Task: estimate the DD-r2SCANH result for Be2Al2O5 (C2221).
Answer: excess of the least direct gap over the band gap by DD-r2SCANH 0.10 eV

Q: What does DD-r2SCANH with spin-orbit coupling give for SnW2O8 (P2/c)?
A: The excess of the least direct gap over the band gap by DD-r2SCANH is 0.07 eV.